First-principles data

According to r²SCAN+rVV10, NiPSe4 [C2/m] has a first-neighbor distance r(Ni–Se) of 2.39 Å and a first-neighbor distance r(P–Se) of 2.42 Å.
According to r²SCAN+rVV10, BaScGe [P4/nmm] has a first-neighbor distance r(Sc–Ge) of 2.79 Å and a first-neighbor distance r(Ba–Ge) of 3.45 Å.